Q: What does HISS give for an O vacancy that has trapped two H in amorphous In–Ga–Zn oxide of composition In:Ga:Zn = 10:1:1 (average over sites) (remark: a learned potential made the glass; not checked against measurements)?
A: The reaction energy per H for filling the vacancy from H2 gas (negative = favorable), charge state 0 when empty and 0 when filled, Fermi level at the CBM is 0.12 eV and the reaction energy per H for filling the vacancy from H2 gas (negative = favorable), charge state +2 when empty and 0 when filled, Fermi level at the CBM is 0.05 eV.

Task: estimate the DD-PBE0 on HSE06 geometries result for gallium-site manganese (Mn_Ga) in wurtzite GaN in P63mc (charge 0, spin 2, about C3v symmetry, nucleus: N with 1 Mn at 1.91 Å and 3 Ga at 1.97 to 1.98 Å, 1.91 Å from the atom with the most spin).
Answer: isotropic hyperfine parameter A_iso of ¹⁴N -3.51 MHz, ¹⁴N anisotropic hyperfine constant b (A∥ = a + 2b) -1.68 MHz, ¹⁴N nuclear quadrupole coupling constant 0.89 MHz and Voronoi spin population of the atom -0.074 electrons